At the PET-OMAD-S (machine-learned potential) level, orthorhombic MoIr (Pnma) (-1% uniaxial deformation along [001]) shows a strain-induced change in total energy of 1.620 meV/atom and a stress along the uniaxial loading direction (positive for tension) of -3.495 GPa. At the PET-OMat-S (machine-learned potential) level, tetragonal LaCoIn5 (P4/mmm) (+1.5% [100]/[001] shear strain) shows a strain-induced change in total energy of 0.556 meV/atom and a shear stress of 0.496 GPa. At the PBEsol level, rhombohedral Pb4Sn3Se2Te5 (R3m) ((0001) in-plane biaxial strain of -1.5%) shows a strain-induced change in total energy of 3.070 meV/atom and a mean in-plane normal stress in the tension-positive convention of -1.061 GPa. According to MACE-MPA-0 (machine-learned potential), tetragonal Hf4WN4 (I4/m) ((100) in-plane biaxial strain of +3.6%) has a strain-induced change in total energy of 37.43 meV/atom and a mean in-plane normal stress in the tension-positive convention of 12.71 GPa.